Formula & Theory & Remark & log10 of the forward reaction rate per site in s⁻¹ at unit coverages and 200 °C & log10 of the forward reaction rate per site in s⁻¹ at unit coverages and 300 °C & log10 of the forward reaction rate per site in s⁻¹ at unit coverages and 400 °C & log10 of the reverse reaction rate per site in s⁻¹ at unit coverages and 300 °C \\
\hline
CH$_{2}$C(O)CHC(CH$_{2}$)O + O → CH$_{2}$C(O)CHC(CH)O + OH reaction with all species adsorbed on Rh(100) & harmonic transition-state theory on optB88-vdW//rev-vdW-DF2 & the same calculation in rev-vdW-DF2 missed its lab check on barriers & 0.2 & 2.3 & 3.9 & 4.5 \\